PBEsol predicts that tetragonal Pd7SiAl8 [I4/mmm, tetragonal] (near configuration) (remark: doubtful) has a pair association energy (negative favors association) of 0.407 eV. r2SCAN gives Sn_{Ge}^× in hexagonal La2Cu2GeSn [P-6m2, hexagonal] (vs. pure elements, 24 atoms/cell) an E_form of 0.20 eV. r2SCAN gives a (100)-oriented surface of orthorhombic Mg3SSe2 [Immm, orthorhombic] (thickness t = 9.5 Å) a calculated band gap of 1.59 eV. r²SCAN+D3(BJ)-ATM predicts that the (010) surface of Sr3In4Al2 [C2/m] (4.9 Å film) has a specific surface energy of 0.84 J m-2. OFR2 predicts that cubic CoPd7 [Fm-3m, cubic] has a density of states within about 0.4 eV of the Fermi energy of 1.460 states/eV per atom, an electron spin polarization in an energy window around EF of -45.33 % and a maximum spin magnetic moment on a single atom of 2.222 μ_B. PBEsol gives Vac_{Se}^× in cubic Ag3VSe4 [P-43m, cubic] (vs. pure elements, 32 atoms/cell) an E_form of 1.79 eV. HSE06 predicts that a (001)-oriented surface of tetragonal MnGaGe [I4/mmm, tetragonal] (thickness t = 11.5 Å) (remark: doubtful: it includes the strain energy of another functional's geometry) has a specific surface energy of 0.78 J m-2. rVV10 gives Nb_{Mo} in trigonal V2WMoTe8 [P3m1, trigonal] (site fraction 1/4) (remark: doubtful: the moment doesn't fit the electron count, so bands are partly filled on this k-mesh) a total spin magnetic moment of the cell of 7.564 μ_B and a maximum spin magnetic moment on a single atom of 1.037 μ_B. PBEsol predicts that As_{Se} in rhombohedral Sn3Ge4SeTe6 [R3m, rhombohedral] (site fraction 1/4) has a substitutional energy of 0.75 eV. r2SCAN predicts that hexagonal YPd2Sn [P63/mmc, hexagonal] has a lattice parameter a of 4.559 Å, a lattice parameter c of 8.950 Å, a calculated density of 8.666 g/cc, an average nearest-neighbor distance of 2.801 Å and a minimum interatomic distance of 2.738 Å. r2SCAN gives Au substituting for Pt (site 1 of 3) in Yb3Pt4 [R-3] (1 in 16) (remark: doubtful) a lattice parameter a of 13.12 Å, a lattice parameter c of 5.638 Å, a mean dopant-site bond length (CN = 8) of 2.881 Å and a volume change per atom of 0.678 %. rVV10 predicts that a two-dimensional crystal of monoclinic NbW4S5Se5 [Cm, monoclinic] (1-layer-thick film) has a heat of formation of -0.64 eV/atom.